DFT results

isolated Mn adatom on Cu(111) under 3% biaxial compressive strain
functional: r²SCAN+rVV10
nearest-neighbor Cu distance at the saddle point of the minimum-barrier hop: 2.41 angstrom
height h at the TS of the most favorable hop, above the top atom of the clean surface: 1.96 angstrom
net Bader charge at the saddle point of the lowest-energy hopping path: 0.62 e
abs(μ_spin) on the adatom (Hirshfeld, easiest-hop saddle): 4.87 μ_B